Relaxed structures from a DFT study of Si at the Σ13 (510)[001] symmetric tilt grain boundary in fcc Al

They can include metastable forms and reference structures, such as a clean host or a free molecule. Learned potentials proposed many of the starting structures, and made any amorphous part.

A bicrystal and its third vector (Al203Si), relaxed in r2SCAN:
204
Lattice="11.984 0 0.0002 0 10.1844 0.001 0.0005 0.0026 27.5537" pbc="T T T"
Al 0.993 0.701 0.147
Al 4.987 0.701 0.147
Al 8.982 0.703 0.147
Al 0.994 6.833 0.112
Al 4.986 6.833 0.112
Al 8.982 6.83 0.111
Al 2.99 8.908 0.144
Al 6.985 8.908 0.144
Al 10.978 8.908 0.144
Al 2.99 4.81 0.568
Al 6.983 4.809 0.57
Al 10.981 4.809 0.571
Al 0.993 2.981 1.511
Al 4.987 2.981 1.511
Al 8.982 2.98 1.512
Al 2.99 0.988 1.916
Al 6.985 0.99 1.917
Al 10.979 0.99 1.917
Al 0.993 9.088 2.157
Al 4.987 9.088 2.157
Al 8.982 9.089 2.158
Al 2.99 7.161 2.329
Al 6.985 7.161 2.329
Al 10.979 7.161 2.329
Al 0.994 5.335 2.774
Al 4.987 5.335 2.774
Al 8.982 5.336 2.773
Al 2.99 3.386 3.327
Al 6.985 3.387 3.325
Al 10.979 3.387 3.325
Al 0.993 1.349 3.804
Al 4.987 1.349 3.804
Al 8.982 1.348 3.805
Al 2.99 9.529 4.121
Al 6.985 9.53 4.121
Al 10.979 9.53 4.121
Al 0.993 7.586 4.453
Al 4.987 7.586 4.453
Al 8.982 7.585 4.453
Al 2.99 5.684 4.835
Al 6.985 5.685 4.834
Al 10.979 5.685 4.834
Al 0.992 3.742 5.275
Al 4.988 3.742 5.275
Al 8.982 3.743 5.275
Al 2.99 1.758 5.703
Al 6.984 1.758 5.703
Al 10.98 1.758 5.703
Al 8.982 9.95 6.088
Al 0.993 9.951 6.087
Al 4.987 9.951 6.087
Al 2.99 7.986 6.452
Al 6.986 7.986 6.451
Al 10.978 7.986 6.451
Al 0.993 6.038 6.849
Al 4.988 6.039 6.849
Al 8.982 6.04 6.85
Al 2.99 4.098 7.244
Al 6.985 4.102 7.24
Al 10.98 4.102 7.24
Al 0.994 2.15 7.658
Al 4.986 2.15 7.658
Al 8.982 2.152 7.651
Al 2.99 0.177 8.035
Al 6.983 0.175 8.033
Al 10.982 0.175 8.032
Al 0.992 8.374 8.414
Al 4.988 8.374 8.414
Al 8.982 8.374 8.42
Al 2.99 6.401 8.823
Al 6.984 6.402 8.824
Al 10.981 6.402 8.824
Al 0.995 4.465 9.267
Al 4.985 4.465 9.267
Al 8.982 4.462 9.266
Al 2.99 2.547 9.638
Al 6.984 2.552 9.62
Al 10.981 2.552 9.62
Al 0.997 0.596 9.999
Al 4.983 0.596 9.999
Al 8.982 0.601 9.983
Al 2.99 8.774 10.322
Al 6.973 8.781 10.339
Al 10.991 8.781 10.339
Al 0.997 6.762 10.8
Al 4.983 6.762 10.8
Al 8.982 6.756 10.794
Al 2.99 4.816 11.288
Al 6.978 4.817 11.289
Al 10.986 4.817 11.289
Al 0.999 2.995 11.743
Al 4.981 2.995 11.743
Al 8.982 3.006 11.75
Al 6.986 1.059 11.912
Al 10.979 1.059 11.912
Al 2.99 1.031 11.95
Al 1.025 9.12 12.237
Al 4.955 9.12 12.237
Al 8.982 9.121 12.199
Al 2.99 7.078 12.679
Al 6.983 7.077 12.678
Al 10.981 7.077 12.678
Al 0.987 1.308 13.922
Al 4.994 1.308 13.922
Al 8.982 1.302 13.922
Al 2.99 3.367 13.888
Al 6.979 3.372 13.889
Al 10.986 3.372 13.889
Si 2.99 9.47 13.928
Al 6.985 9.506 13.923
Al 10.98 9.506 13.923
Al 0.998 5.411 14.328
Al 4.982 5.411 14.328
Al 8.982 5.399 14.331
Al 2.991 7.238 15.276
Al 6.985 7.227 15.284
Al 10.98 7.227 15.284
Al 1.017 9.217 15.656
Al 4.963 9.217 15.656
Al 8.982 9.216 15.688
Al 2.99 1.1 15.896
Al 6.985 1.121 15.931
Al 10.98 1.121 15.931
Al 0.999 3.044 16.099
Al 4.982 3.044 16.099
Al 8.983 3.047 16.098
Al 2.991 4.876 16.536
Al 6.98 4.871 16.537
Al 10.985 4.871 16.537
Al 0.997 6.826 17.083
Al 4.984 6.826 17.083
Al 8.983 6.819 17.092
Al 2.991 8.859 17.571
Al 6.976 8.864 17.562
Al 10.989 8.864 17.562
Al 0.997 0.679 17.873
Al 4.984 0.679 17.872
Al 8.983 0.68 17.888
Al 2.991 2.62 18.202
Al 6.984 2.623 18.22
Al 10.981 2.623 18.22
Al 0.995 4.525 18.596
Al 4.987 4.525 18.596
Al 8.983 4.522 18.599
Al 2.991 6.466 19.034
Al 6.983 6.467 19.034
Al 10.982 6.467 19.034
Al 0.993 8.451 19.462
Al 4.988 8.451 19.462
Al 8.983 8.45 19.459
Al 2.991 0.261 19.843
Al 6.983 0.259 19.846
Al 10.982 0.259 19.846
Al 0.995 2.223 20.208
Al 4.987 2.223 20.208
Al 8.983 2.223 20.216
Al 2.991 4.167 20.607
Al 6.985 4.17 20.611
Al 10.981 4.17 20.611
Al 0.994 6.107 21.002
Al 4.988 6.107 21.002
Al 8.983 6.108 21.001
Al 2.991 8.057 21.414
Al 6.986 8.058 21.415
Al 10.98 8.058 21.415
Al 0.994 10.034 21.791
Al 4.988 10.034 21.791
Al 8.983 10.033 21.791
Al 2.991 1.835 22.173
Al 6.984 1.835 22.173
Al 10.981 1.835 22.173
Al 0.993 3.807 22.583
Al 4.988 3.807 22.583
Al 8.983 3.807 22.584
Al 2.991 5.743 23.028
Al 6.986 5.745 23.031
Al 10.98 5.745 23.031
Al 0.994 7.656 23.388
Al 4.988 7.656 23.388
Al 8.983 7.655 23.388
Al 2.991 9.607 23.749
Al 6.986 9.608 23.75
Al 10.98 9.608 23.75
Al 0.994 1.431 24.093
Al 4.988 1.431 24.093
Al 8.983 1.43 24.091
Al 2.991 3.449 24.556
Al 6.986 3.45 24.557
Al 10.98 3.45 24.557
Al 0.995 5.389 25.05
Al 4.987 5.389 25.05
Al 8.983 5.39 25.051
Al 2.991 7.204 25.519
Al 6.985 7.203 25.52
Al 10.981 7.203 25.52
Al 0.994 9.153 25.685
Al 4.988 9.153 25.685
Al 8.983 9.152 25.686
Al 2.991 1.084 25.971
Al 6.986 1.086 25.97
Al 10.98 1.086 25.97
Al 0.994 3.134 26.45
Al 4.988 3.134 26.45
Al 8.983 3.132 26.449

A bicrystal and its third vector (Al67Si), relaxed in r2SCAN:
68
Lattice="3.9947 0 -0.0004 0 10.1844 -0.0001 -0.0024 -0.0002 27.4821" pbc="T T T"
Al 0.998 0.715 0.15
Al 0.998 6.85 0.111
Al 2.995 8.924 0.149
Al 2.994 4.826 0.578
Al 0.997 2.993 1.52
Al 2.995 0.995 1.931
Al 0.997 9.106 2.163
Al 2.995 7.176 2.336
Al 0.997 5.343 2.779
Al 2.994 3.386 3.34
Al 0.997 1.351 3.819
Al 2.994 9.537 4.13
Al 0.997 7.588 4.457
Al 2.994 5.68 4.843
Al 0.997 3.738 5.291
Al 2.994 1.758 5.717
Al 0.997 9.949 6.099
Al 2.994 7.986 6.461
Al 0.996 6.034 6.864
Al 2.994 4.098 7.255
Al 0.996 2.147 7.676
Al 2.994 0.178 8.047
Al 0.996 8.376 8.427
Al 2.994 6.403 8.832
Al 0.996 4.463 9.281
Al 2.993 2.541 9.647
Al 0.996 0.583 10.018
Al 2.993 8.784 10.337
Al 0.996 6.758 10.806
Al 2.993 4.798 11.32
Al 0.996 2.958 11.748
Al 2.993 1.001 11.935
Al 0.996 9.113 12.26
Al 2.993 7.1 12.637
Al 0.995 1.264 13.894
Al 2.993 3.302 13.866
Si 2.993 9.471 13.898
Al 0.995 5.386 14.182
Al 2.992 7.217 15.22
Al 0.995 9.188 15.562
Al 2.992 1.054 15.848
Al 0.994 3.002 16.037
Al 2.992 4.85 16.443
Al 0.994 6.814 17.003
Al 2.992 8.851 17.486
Al 0.994 0.652 17.784
Al 2.991 2.603 18.128
Al 0.994 4.516 18.512
Al 2.991 6.459 18.956
Al 0.994 8.436 19.377
Al 2.991 0.245 19.761
Al 0.994 2.209 20.126
Al 2.991 4.16 20.533
Al 0.994 6.096 20.922
Al 2.991 8.048 21.339
Al 0.994 10.02 21.709
Al 2.991 1.82 22.09
Al 0.993 3.795 22.5
Al 2.991 5.736 22.952
Al 0.993 7.653 23.314
Al 2.991 9.611 23.671
Al 0.993 1.424 24.009
Al 2.99 3.447 24.479
Al 0.993 5.396 24.98
Al 2.99 7.214 25.45
Al 0.993 9.163 25.609
Al 2.99 1.086 25.889
Al 0.993 3.14 26.379
